DFT results

| crystal | case | method | remark | stable charge state across the a-InGaZn4O7 band gap [e] |
|---|---|---|---|---|
| fluorine interstitial close to the amorphous Al2O3/amorphous InGaZn4O7 interface | 0.9 Å into the amorphous Al2O3 from interface 1, bonded to 1 Al + 1 Ga + 1 Zn at charge -1 | TASK | one site in one model; shallow levels aren't counted | -1 |